DFT results

HSE06 gives NiPt2Ti3Si3 [P3m1, No. 156] a calculated minimum direct energy gap of 1.810 eV.
HSE06 predicts that ordered Cd0.4Zn0.6S0.8Se0.2(100) [Imm2, No. 44] (7.9 Å slab) has a calculated minimum direct energy gap of 2.871 eV.